{"compound": "Be3SiAs2Se2", "space_group": "P-4m2, #115", "system": "(114) face", "method": "r2SCAN", "surface energy σ [J/m^2]": 0.78}
{"compound": "Sr3NdO4", "space_group": "Pm-3m", "method": "r²SCAN+rVV10", "volume per atom [Å^3/atom]": 16.5}
{"compound": "Zr2TiO6", "space_group": "P42/mnm, #136", "method": "HSE06", "calculated minimum direct energy gap [eV]": 4.32, "bandgap calculated with spin–orbit coupling (SOC) [eV]": 4.24, "theoretical density [g/cc]": 5.06, "formation energy ΔE_cp relative to the most competing phases [meV per atom]": 65}
{"compound": "MoOs3Si4", "space_group": "R3, #146", "method": "r2SCAN", "theoretical density [g/cc]": 11.97, "formation energy ΔE_cp relative to the most competing phases [meV per atom]": 48, "E_coh per atom [eV/atom]": 6.43, "DOS at E_F [per eV per atom]": 0.57}
{"compound": "Sr2N", "space_group": "R-3m, #166", "system": "(0001) face", "method": "r2SCAN", "surface energy σ [J/m^2]": 0.40}
{"compound": "Tl3Ni4InO14", "space_group": "R-3m", "system": "temperature: 900, bands: hse06, carriers: electrons, doping: 19", "method": "derived from AMSET without the carriers' screening of phonons (r²SCAN's bands fitted to HSE06's, with spin-orbit coupling), and from the phonons' Boltzmann equation (r²SCAN+U)", "peak n-type ZT at 900 K with the lattice thermal conductivity scaled from 300 K": 0.61}
{"compound": "Ag4AsSe4Cl", "space_group": "P4/n, #85", "method": "r2SCAN", "volume per atom [Å^3/atom]": 24.6}
{"compound": "BaNi3O6", "space_group": "C2/m", "system": "temperature: 300", "method": "r2SCAN", "remark": "without scattering by spins", "κ_L along the highest-κ direction at 300 K (r2SCAN, BTE) [W m-1 K-1]": 18.77, "lattice contribution to the thermal conductivity at 300 K (directional average, single isotope per element, r2SCAN + BTE) [W m-1 K-1]": 14.09, "r2SCAN phonon thermal conductivity in the a direction at 300 K from Boltzmann transport theory [W m-1 K-1]": 18.76, "lattice contribution to the thermal conductivity along b at 300 K (Boltzmann transport, r2SCAN meta-GGA) [W m-1 K-1]": 16.80, "c-axis lattice thermal conductivity at 300 K from the Boltzmann transport equation with r2SCAN [W m-1 K-1]": 6.54}